Simulation summary

1. ordered Cd0.125Zn0.875S0.75Se0.25 [P1, no. 1], neutral Zn vacancy defect (site 5 of 7), supercell size: 32 atoms: AM05 (remark: doubtful: the moment doesn't fit the electron count, so bands are partly filled on this k-mesh) total spin magnetic moment of the cell 0.991 μ_B, largest on-site spin moment 0.261 μ_B
2. AgHg2AlTe4 [I-42m], Au substituting for Hg, 1 in 8: PBEsol (remark: doubtful) total spin magnetic moment of the cell 0.088 μ_B, largest on-site spin moment 0.012 μ_B
3. barium nickelate (BaNiO3) [P63mc, no. 186], Ba-site Zr, on 1 of 6 sublattice sites: PBEsol+SOC total spin magnetic moment of the cell 2.001 μ_B, largest on-site spin moment 0.456 μ_B, highest atom-resolved orbital moment m_L in absolute value 0.034 μ_B
4. ordered Ga0.25Al0.75As0.5Sb0.5 [P-4m2, no. 115], neutral Sb vacancy defect, supercell size: 32 atoms: vdW-DF-cx (remark: doubtful) total spin magnetic moment of the cell 0.000 μ_B, largest on-site spin moment 0.000 μ_B
5. tetragonal tungsten trioxide [P4/nmm, no. 129], W-site Er, doped with 25% erbium: PBEsol total spin magnetic moment of the cell 6 μ_B, largest on-site spin moment 3.111 μ_B
6. Fr2AgInCl6 (francium silver indium chloride) [Fm-3m, no. 225], neutral Cl vacancy defect, supercell size: 40 atoms: N12 (remark: doubtful) total spin magnetic moment of the cell 0.000 μ_B, largest on-site spin moment 0.000 μ_B
7. BaTa6O16 (barium tantalum oxide) [Amm2, no. 38], O-site P (site 4 of 10), on 1 of 32 sublattice sites: PBEsol total spin magnetic moment of the cell 1 μ_B, largest on-site spin moment 0.438 μ_B
8. Sb4O5Cl2 [P21/c, no. 14], Cl-site S, on 1 of 8 sublattice sites: r2SCAN total spin magnetic moment of the cell 1 μ_B, largest on-site spin moment 0.384 μ_B
9. VPt4Ni3 [I4/mmm], neutral H interstitial, 32-atom cell: HSE06 (remark: doubtful) total spin magnetic moment of the cell 19.96 μ_B
10. InAl3As4 [P3m1], neutral As vacancy (site 2 of 4), 32-atom cell: HSE06 (remark: doubtful) total spin magnetic moment of the cell 0.500 μ_B, largest on-site spin moment 0.036 μ_B
11. InGaO3 II, In-site Mo, on 1 of 6 sublattice sites: PBEsol (remark: doubtful: the moment doesn't fit the electron count, so bands are partly filled on this k-mesh) total spin magnetic moment of the cell 2.764 μ_B, largest on-site spin moment 1.483 μ_B
12. La2GeMoO8 [I-4, no. 82], Ge-site In, on 1 of 5 sublattice sites: r²SCAN+rVV10 total spin magnetic moment of the cell 1 μ_B, largest on-site spin moment 0.135 μ_B
13. GeSb2Te4 [R3m], Pt substituting for Ge, 1 in 4: LDA (remark: doubtful) total spin magnetic moment of the cell 0.437 μ_B, largest on-site spin moment 0.069 μ_B
14. zinc-blende beryllium telluride, Be-site As, on 1 of 27 sublattice sites: r2SCAN (remark: doubtful) total spin magnetic moment of the cell 0.500 μ_B, largest on-site spin moment 0.160 μ_B
15. WSSe [P-6m2, no. 187], Se-site Bi, doped with 12.5% bismuth: HSE12 (remark: doubtful: a missing or small moment may come from starting with too little spin, or none) total spin magnetic moment of the cell 0.000 μ_B, largest on-site spin moment 0.000 μ_B
16. monoclinic indium vanadate [C2/m, no. 12], vanadium-site Zr (site 1 of 2), on 1 of 4 sublattice sites: r²SCAN+rVV10 total spin magnetic moment of the cell 1 μ_B, largest on-site spin moment 0.482 μ_B